DFT results

orthorhombic GaAl3AsSb3 (space group Amm2, orthorhombic), under 1 GPa / HSE06 / lowest optical phonon at the zone centre (negative if imaginary) 50.87 cm⁻¹
orthorhombic Ga2Se2Te (space group Immm, orthorhombic) / PBEsol / lowest optical phonon at the zone centre (negative if imaginary) -99.88 cm⁻¹
Pb3CdSn2S6 (space group Amm2) / PBEsol / lowest optical phonon at the zone centre (negative if imaginary) -81.09 cm⁻¹
tetragonal ZrVP (space group I4/mmm, tetragonal) / PBEsol / lowest optical phonon at the zone centre (negative if imaginary) 149.2 cm⁻¹
monoclinic NbW4Mo (space group C2/m, monoclinic), under 6 GPa / PET-OMAD-S (machine-learned potential) / lowest optical phonon at the zone centre (negative if imaginary) 148.2 cm⁻¹
rhombohedral gallium oxide (Ga2O3) (space group R3m, rhombohedral) / r2SCAN / lowest optical phonon at the zone centre (negative if imaginary) 130.1 cm⁻¹ / mean lattice thermal conductivity at 300 K 7.692 W/(m K) / lattice thermal conductivity across the c axis at 300 K 7.718 W/(m K) / mean lattice thermal conductivity at 300 K with a single isotope of each element 7.728 W/(m K) [measured: Ga2O3 (β, C2/m): thermal conductivity 21 W/(m K)]
CaTiNiAs2 (space group I-4m2) / PBEsol / lowest optical phonon at the zone centre (negative if imaginary) 101.5 cm⁻¹
hexagonal titanium monoxide (TiO) (space group P-62m, hexagonal), biaxially strained by -0.8% in the (10-10) plane / GFN1-xTB (tight binding) / lowest optical phonon at the zone centre (negative if imaginary) 169.5 cm⁻¹
rhombohedral Ba4N2HCl (space group R-3m, rhombohedral) / MACE-MPA-0 (machine-learned potential) / lowest optical phonon at the zone centre (negative if imaginary) 28.32 cm⁻¹
KTlPb2Cl6 (space group R3), +3% biaxial strain in the (10-10) plane, other dimensions held / r2SCAN / lowest optical phonon at the zone centre (negative if imaginary) 33.53 cm⁻¹ / mean electronic relative permittivity 3.365 / long-wavelength refractive index (mean over directions) 1.835
trigonal Ta2WMoP4 (space group P3m1, trigonal) / PET-OMAD-S (machine-learned potential) / lowest optical phonon at the zone centre (negative if imaginary) 89.09 cm⁻¹
rhombohedral barium hexafluoronickelate(IV) (BaNiF6) (space group R-3m, rhombohedral), ε_[1-100] = -1%, uniaxial / r2SCAN / lowest optical phonon at the zone centre (negative if imaginary) -47.84 cm⁻¹ / mean electronic relative permittivity 2.896 / long-wavelength refractive index (mean over directions) 1.702